Simulation summary

BaAu3In3 [Pmmn] was studied in DFT-r2SCAN, where its L* equals 81, its CIELAB a* (+ red, − green) equals 4, its CIE b* equals -1 and its C*_ab equals 4.